r2SCAN+D3(BJ)+SOC run on Mg2CdHgTe4 (space group P3m1), (11-20) surface, 6.9 Å film (remark: doubtful: it includes the strain energy of another functional's geometry) finished: surface energy = 0.38 J/m2
HSE06 run on ordered BeSe0.5Te0.5(110) surface (space group No. 122), d_slab = 5.7 Å finished: electron affinity = 4.03 eV
SevenNet-l3i5 (machine-learned potential) run on Pd4Hg3 (space group Immm) finished: volume = 17.8 Å³/atom
r2SCAN run on Pt2AgZn2 (space group P4/mbm), (100) surface, 3.7 Å film finished: work function = 4.84 eV